Task: estimate the r2SCAN result for Li2EuYF8 (I-4).
Answer: F 2p orbital occupancy per atom 5.6 and band center ε_2p − E_VBM of occupied F states -2.56 eV

Q: What does r2SCAN give for AgCd2WO6 (C2/m)?
A: The atomic volume is 13.1 Å^3/atom.

Q: What does r²SCAN+rVV10 give for Sc(OH)Br2·5H2O (P-1)?
A: The elastic constant C45 is -2.0 GPa, the elastic constant C46 is -2.7 GPa and the elastic constant C56 is 2.0 GPa.

Task: estimate the r2SCAN result for Ti3Pd4 (R-3).
Answer: Ti–Pd nearest-neighbor distance 2.60 Å and dNN(Pd–Pd) 2.70 Å

Task: estimate the r2SCAN result for KNaPbF6 (P-31c).
Answer: average atomic basin volume of potassium from Bader analysis 21.0 Å³, average atomic basin volume of sodium from Bader analysis 8.3 Å³, average atomic basin volume of lead from Bader analysis 13.1 Å³ and average atomic basin volume of fluorine from Bader analysis 18.6 Å³

Q: What does r2SCAN give for K2NaZnB5O10 (C2/c)?
A: The average electron effective mass is 0.58 m_0.

Task: estimate the r2SCAN result for Sc2ZrPd4Ge4 (Immm) (remark: metallic, and in good metals electrons carry most of the heat).
Answer: B/G ratio 2.17, longitudinal sound velocity 5.36 km/s, shear sound velocity 2.87 km/s, average elastic wave velocity vm 3.20 km/s, Debye temperature 371 K and minimum lattice thermal conductivity κ_min 0.93 W/(m·K)

Q: What does r2SCAN give for Sc4HfN4 (I4/m)?
A: The Fermi-level DOS projected onto Sc 3d orbitals (per eV per Sc atom) is 0.38, the Fermi-level DOS projected onto Hf 5d orbitals (per eV per Hf atom) is 0.56 and the Fermi-level DOS projected onto N 2p orbitals (per eV per N atom) is 0.046.